Calculated properties

r2SCAN gives Bi₂PrO₄I (space group P4/mmm, tetragonal) a square root of the c-axis mean-square displacement (MSD) of Pr at 298 K of 0.094 Å, a u_rms,⊥c(Pr, 298 K) of 0.070 Å, a square root of the c-axis mean-square displacement (MSD) of Bi at 298 K of 0.082 Å, a u_rms,⊥c(Bi, 298 K) of 0.080 Å, a square root of the c-axis mean-square displacement (MSD) of O at 298 K of 0.099 Å and a u_rms,⊥c(O, 298 K) of 0.082 Å.

r²SCAN+rVV10 predicts that BiMgSrF (space group P4/nmm, tetragonal) has a square root of the c-axis mean-square displacement (MSD) of Sr at 298 K of 0.120 Å, a u_rms,⊥c(Sr, 298 K) of 0.104 Å, a square root of the c-axis mean-square displacement (MSD) of Mg at 298 K of 0.128 Å, a u_rms,⊥c(Mg, 298 K) of 0.103 Å, a square root of the c-axis mean-square displacement (MSD) of Bi at 298 K of 0.102 Å and a u_rms,⊥c(Bi, 298 K) of 0.101 Å.

r2SCAN gives BaBOF₃ (space group P2₁/c, monoclinic) a Ba a-axis RMS displacement at 298 K of 0.097 Å, a root-mean-square displacement of barium atoms along b at 298 K of 0.104 Å, a square root of the c-axis mean-square displacement (MSD) of Ba at 298 K of 0.085 Å, a B a-axis RMS displacement at 298 K of 0.099 Å, a root-mean-square displacement of boron atoms along b at 298 K of 0.093 Å and a square root of the c-axis mean-square displacement (MSD) of B at 298 K of 0.075 Å.

r2SCAN gives RhGaSr₃O₆ (space group R3̄c, rhombohedral) a square root of the c-axis mean-square displacement (MSD) of Sr at 298 K of 0.080 Å, a u_rms,⊥c(Sr, 298 K) of 0.072 Å, a square root of the c-axis mean-square displacement (MSD) of Ga at 298 K of 0.063 Å, a u_rms,⊥c(Ga, 298 K) of 0.071 Å, a square root of the c-axis mean-square displacement (MSD) of Rh at 298 K of 0.052 Å and a u_rms,⊥c(Rh, 298 K) of 0.057 Å.

r2SCAN gives CdGe₂O₅ (space group P1̄, triclinic) a Cd a-axis RMS displacement at 298 K of 0.076 Å, a root-mean-square displacement of cadmium atoms along b at 298 K of 0.079 Å, a square root of the c-axis mean-square displacement (MSD) of Cd at 298 K of 0.112 Å, a Ge a-axis RMS displacement at 298 K of 0.061 Å, a root-mean-square displacement of germanium atoms along b at 298 K of 0.059 Å and a square root of the c-axis mean-square displacement (MSD) of Ge at 298 K of 0.059 Å.

r2SCAN gives CuCoPtS4 (space group Imma) a Cu a-axis RMS displacement at 298 K of 0.094 Å, a root-mean-square displacement of copper atoms along b at 298 K of 0.092 Å, a square root of the c-axis mean-square displacement (MSD) of Cu at 298 K of 0.092 Å, a Co a-axis RMS displacement at 298 K of 0.062 Å, a root-mean-square displacement of cobalt atoms along b at 298 K of 0.063 Å and a square root of the c-axis mean-square displacement (MSD) of Co at 298 K of 0.062 Å.

r²SCAN+rVV10 predicts that BaCa2Te3 (space group P-3m1) has a square root of the c-axis mean-square displacement (MSD) of Ba at 298 K of 0.110 Å, a u_rms,⊥c(Ba, 298 K) of 0.105 Å, a square root of the c-axis mean-square displacement (MSD) of Ca at 298 K of 0.111 Å, a u_rms,⊥c(Ca, 298 K) of 0.112 Å, a square root of the c-axis mean-square displacement (MSD) of Te at 298 K of 0.103 Å and a u_rms,⊥c(Te, 298 K) of 0.104 Å.

r2SCAN gives BaTm2O4 (space group Pnma) a Ba a-axis RMS displacement at 298 K of 0.073 Å, a root-mean-square displacement of barium atoms along b at 298 K of 0.073 Å, a square root of the c-axis mean-square displacement (MSD) of Ba at 298 K of 0.082 Å, a Tm a-axis RMS displacement at 298 K of 0.065 Å, a root-mean-square displacement of thulium atoms along b at 298 K of 0.060 Å and a square root of the c-axis mean-square displacement (MSD) of Tm at 298 K of 0.063 Å.

r²SCAN+U gives PuIn₂FeO₈ (space group Cmmm, orthorhombic) a Pu a-axis RMS displacement at 298 K of 0.053 Å, a root-mean-square displacement of plutonium atoms along b at 298 K of 0.062 Å, a square root of the c-axis mean-square displacement (MSD) of Pu at 298 K of 0.051 Å, an O a-axis RMS displacement at 298 K of 0.085 Å, a root-mean-square displacement of oxygen atoms along b at 298 K of 0.098 Å and a square root of the c-axis mean-square displacement (MSD) of O at 298 K of 0.083 Å.

r²SCAN+U predicts that NiTb₂BaO₅ (space group Immm, orthorhombic) has a Ni a-axis RMS displacement at 298 K of 0.050 Å, a root-mean-square displacement of nickel atoms along b at 298 K of 0.088 Å, a square root of the c-axis mean-square displacement (MSD) of Ni at 298 K of 0.077 Å, an O a-axis RMS displacement at 298 K of 0.085 Å, a root-mean-square displacement of oxygen atoms along b at 298 K of 0.095 Å and a square root of the c-axis mean-square displacement (MSD) of O at 298 K of 0.082 Å.

r²SCAN+U gives Ca3Ni3PdO8 (space group R-3m) a square root of the c-axis mean-square displacement (MSD) of Ca at 298 K of 0.070 Å, a u_rms,⊥c(Ca, 298 K) of 0.075 Å, a square root of the c-axis mean-square displacement (MSD) of Ni at 298 K of 0.070 Å, a u_rms,⊥c(Ni, 298 K) of 0.066 Å, a square root of the c-axis mean-square displacement (MSD) of Pd at 298 K of 0.055 Å and a u_rms,⊥c(Pd, 298 K) of 0.052 Å.

r2SCAN gives Ni₄HfP₂ (space group P4₂/mnm, tetragonal) a square root of the c-axis mean-square displacement (MSD) of Hf at 298 K of 0.065 Å, a u_rms,⊥c(Hf, 298 K) of 0.068 Å, a square root of the c-axis mean-square displacement (MSD) of Ni at 298 K of 0.070 Å, a u_rms,⊥c(Ni, 298 K) of 0.072 Å, a square root of the c-axis mean-square displacement (MSD) of P at 298 K of 0.060 Å and a u_rms,⊥c(P, 298 K) of 0.068 Å.

r²SCAN+U gives V₂Ni₃O₈ (space group Cmce, orthorhombic) a Ni a-axis RMS displacement at 298 K of 0.065 Å, a root-mean-square displacement of nickel atoms along b at 298 K of 0.070 Å, a square root of the c-axis mean-square displacement (MSD) of Ni at 298 K of 0.067 Å, a V a-axis RMS displacement at 298 K of 0.063 Å, a root-mean-square displacement of vanadium atoms along b at 298 K of 0.058 Å and a square root of the c-axis mean-square displacement (MSD) of V at 298 K of 0.059 Å.

r2SCAN gives TaNdSr₂O₆ (space group P2₁/c, monoclinic) a Sr a-axis RMS displacement at 298 K of 0.090 Å, a root-mean-square displacement of strontium atoms along b at 298 K of 0.088 Å, a square root of the c-axis mean-square displacement (MSD) of Sr at 298 K of 0.091 Å, a Nd a-axis RMS displacement at 298 K of 0.071 Å, a root-mean-square displacement of neodymium atoms along b at 298 K of 0.068 Å and a square root of the c-axis mean-square displacement (MSD) of Nd at 298 K of 0.073 Å.

r²SCAN+rVV10 predicts that Mg₂SiSe₄ (space group I4̄2m, tetragonal) has a square root of the c-axis mean-square displacement (MSD) of Mg at 298 K of 0.148 Å, a u_rms,⊥c(Mg, 298 K) of 0.123 Å, a square root of the c-axis mean-square displacement (MSD) of Si at 298 K of 0.108 Å, a u_rms,⊥c(Si, 298 K) of 0.112 Å, a square root of the c-axis mean-square displacement (MSD) of Se at 298 K of 0.137 Å and a u_rms,⊥c(Se, 298 K) of 0.119 Å.

r²SCAN+U+rVV10 predicts that Rb2WBr6 (space group C2/m) has a Br a-axis RMS displacement at 298 K of 0.183 Å, a root-mean-square displacement of bromine atoms along b at 298 K of 0.181 Å and a square root of the c-axis mean-square displacement (MSD) of Br at 298 K of 0.182 Å.

r2SCAN predicts that TaAlBa₂O₆ (space group R3̄m, rhombohedral) has a square root of the c-axis mean-square displacement (MSD) of O at 298 K of 0.078 Å and a u_rms,⊥c(O, 298 K) of 0.080 Å.

r2SCAN predicts that InSeO₄H (space group P1̄, triclinic) has an In a-axis RMS displacement at 298 K of 0.091 Å, a root-mean-square displacement of indium atoms along b at 298 K of 0.090 Å, a square root of the c-axis mean-square displacement (MSD) of In at 298 K of 0.091 Å, a H a-axis RMS displacement at 298 K of 0.130 Å, a root-mean-square displacement of hydrogen atoms along b at 298 K of 0.244 Å and a square root of the c-axis mean-square displacement (MSD) of H at 298 K of 0.229 Å.

r2SCAN gives TaTiC₂ (space group P4/mmm, tetragonal) a square root of the c-axis mean-square displacement (MSD) of Ti at 298 K of 0.052 Å, a u_rms,⊥c(Ti, 298 K) of 0.057 Å, a square root of the c-axis mean-square displacement (MSD) of Ta at 298 K of 0.049 Å, a u_rms,⊥c(Ta, 298 K) of 0.050 Å, a square root of the c-axis mean-square displacement (MSD) of C at 298 K of 0.056 Å and a u_rms,⊥c(C, 298 K) of 0.059 Å.

r2SCAN predicts that MoSc₂Ba₃O₉ (space group P3̄m1, trigonal) has a square root of the c-axis mean-square displacement (MSD) of Ba at 298 K of 0.079 Å, a u_rms,⊥c(Ba, 298 K) of 0.079 Å, a square root of the c-axis mean-square displacement (MSD) of Sc at 298 K of 0.061 Å, a u_rms,⊥c(Sc, 298 K) of 0.062 Å, a square root of the c-axis mean-square displacement (MSD) of Mo at 298 K of 0.053 Å and a u_rms,⊥c(Mo, 298 K) of 0.054 Å.

r2SCAN gives InCu₂Ho₂ (space group P4/mbm, tetragonal) a square root of the c-axis mean-square displacement (MSD) of Ho at 298 K of 0.088 Å, a u_rms,⊥c(Ho, 298 K) of 0.094 Å, a square root of the c-axis mean-square displacement (MSD) of Cu at 298 K of 0.112 Å, a u_rms,⊥c(Cu, 298 K) of 0.096 Å, a square root of the c-axis mean-square displacement (MSD) of In at 298 K of 0.126 Å and a u_rms,⊥c(In, 298 K) of 0.090 Å.

r2SCAN gives ScGaB₂O₆ (space group R3̄, rhombohedral) a square root of the c-axis mean-square displacement (MSD) of Sc at 298 K of 0.062 Å, a u_rms,⊥c(Sc, 298 K) of 0.065 Å, a square root of the c-axis mean-square displacement (MSD) of Ga at 298 K of 0.063 Å, a u_rms,⊥c(Ga, 298 K) of 0.058 Å, a square root of the c-axis mean-square displacement (MSD) of B at 298 K of 0.072 Å and a u_rms,⊥c(B, 298 K) of 0.061 Å.

r2SCAN predicts that Pd₂YSi₂ (space group I4/mmm, tetragonal) has a square root of the c-axis mean-square displacement (MSD) of Y at 298 K of 0.078 Å, a u_rms,⊥c(Y, 298 K) of 0.077 Å, a square root of the c-axis mean-square displacement (MSD) of Pd at 298 K of 0.082 Å, a u_rms,⊥c(Pd, 298 K) of 0.077 Å, a square root of the c-axis mean-square displacement (MSD) of Si at 298 K of 0.074 Å and a u_rms,⊥c(Si, 298 K) of 0.077 Å.

r2SCAN predicts that MgK₂H₄ (space group I4/mmm, tetragonal) has a square root of the c-axis mean-square displacement (MSD) of K at 298 K of 0.128 Å, a u_rms,⊥c(K, 298 K) of 0.129 Å, a square root of the c-axis mean-square displacement (MSD) of Mg at 298 K of 0.110 Å, a u_rms,⊥c(Mg, 298 K) of 0.102 Å, a square root of the c-axis mean-square displacement (MSD) of H at 298 K of 0.171 Å and a u_rms,⊥c(H, 298 K) of 0.173 Å.

r2SCAN gives NdP5 (space group P21/m) a Nd a-axis RMS displacement at 298 K of 0.095 Å, a root-mean-square displacement of neodymium atoms along b at 298 K of 0.079 Å, a square root of the c-axis mean-square displacement (MSD) of Nd at 298 K of 0.077 Å, a P a-axis RMS displacement at 298 K of 0.094 Å, a root-mean-square displacement of phosphorus atoms along b at 298 K of 0.085 Å and a square root of the c-axis mean-square displacement (MSD) of P at 298 K of 0.088 Å.

r²SCAN+U predicts that VSc₂MnO₆ (space group P1, triclinic) has a V a-axis RMS displacement at 298 K of 0.064 Å, a root-mean-square displacement of vanadium atoms along b at 298 K of 0.062 Å, a square root of the c-axis mean-square displacement (MSD) of V at 298 K of 0.064 Å, an O a-axis RMS displacement at 298 K of 0.073 Å, a root-mean-square displacement of oxygen atoms along b at 298 K of 0.075 Å and a square root of the c-axis mean-square displacement (MSD) of O at 298 K of 0.078 Å.

r2SCAN predicts that LiAlB14 (space group Imma) has a B a-axis RMS displacement at 298 K of 0.056 Å, a root-mean-square displacement of boron atoms along b at 298 K of 0.058 Å and a square root of the c-axis mean-square displacement (MSD) of B at 298 K of 0.057 Å.

r2SCAN predicts that Ba₂SiO₂S₂ (space group P2₁/m, monoclinic) has an O a-axis RMS displacement at 298 K of 0.113 Å, a root-mean-square displacement of oxygen atoms along b at 298 K of 0.106 Å, a square root of the c-axis mean-square displacement (MSD) of O at 298 K of 0.120 Å, a S a-axis RMS displacement at 298 K of 0.107 Å, a root-mean-square displacement of sulfur atoms along b at 298 K of 0.111 Å and a square root of the c-axis mean-square displacement (MSD) of S at 298 K of 0.098 Å.

r2SCAN predicts that IrCa₃SrO₆ (space group C2, monoclinic) has a Sr a-axis RMS displacement at 298 K of 0.075 Å, a root-mean-square displacement of strontium atoms along b at 298 K of 0.076 Å, a square root of the c-axis mean-square displacement (MSD) of Sr at 298 K of 0.073 Å, a Ca a-axis RMS displacement at 298 K of 0.078 Å, a root-mean-square displacement of calcium atoms along b at 298 K of 0.089 Å and a square root of the c-axis mean-square displacement (MSD) of Ca at 298 K of 0.085 Å.

r2SCAN predicts that IrCaO₄ (space group P2₁, monoclinic) has a Ca a-axis RMS displacement at 298 K of 0.087 Å, a root-mean-square displacement of calcium atoms along b at 298 K of 0.102 Å, a square root of the c-axis mean-square displacement (MSD) of Ca at 298 K of 0.098 Å, an Ir a-axis RMS displacement at 298 K of 0.052 Å, a root-mean-square displacement of iridium atoms along b at 298 K of 0.055 Å and a square root of the c-axis mean-square displacement (MSD) of Ir at 298 K of 0.063 Å.

r²SCAN+rVV10 predicts that AlSr₃P₃ (space group Cmce, orthorhombic) has a Sr a-axis RMS displacement at 298 K of 0.103 Å, a root-mean-square displacement of strontium atoms along b at 298 K of 0.105 Å, a square root of the c-axis mean-square displacement (MSD) of Sr at 298 K of 0.099 Å, an Al a-axis RMS displacement at 298 K of 0.090 Å, a root-mean-square displacement of aluminum atoms along b at 298 K of 0.089 Å and a square root of the c-axis mean-square displacement (MSD) of Al at 298 K of 0.091 Å.

r²SCAN+U gives β-MnB₄O₇ an O a-axis RMS displacement at 298 K of 0.062 Å, a root-mean-square displacement of oxygen atoms along b at 298 K of 0.061 Å and a square root of the c-axis mean-square displacement (MSD) of O at 298 K of 0.060 Å.